First-principles data

[DFT (PBEsol)] Sn2Si3 (C2/m): formation energy per atom = 0.1 eV atom⁻¹
[vdW-DF] CuHg2InTe4 (Cm), +3.6% biaxial strain in the (010) plane, other dimensions held: strain-induced change in total energy = 20.29 meV atom⁻¹, ⟨σ∥⟩ (tension positive) = 2.268 GPa
[SevenNet-0 (machine-learned potential)] Ba₂CdO₃ (P3̄m1): wavenumber of the lowest-lying optical phonon at the Brillouin zone centre (negative if imaginary) = 49.35 1/cm
[DFT (PBEsol)] BeLi₂SiTe₄ (I4̄): computed minimum direct band gap = 1.800 eV
[DFT (LDA)] Na₄KH₅ (R3̄m): computed energy band gap = 3.1 eV
[CAM-B3LYP] Sc₂Ge₂S₇ (C2/m): computed minimum direct band gap = 4.686 eV
[DFT (LDA)] V₃SnN (Pm3̄m): cell volume per atom = 12 Å³ per atom
[vdW-DF-cx] AgBa₂ReO₆ (Fm3̄m): computed energy band gap = 0.8 eV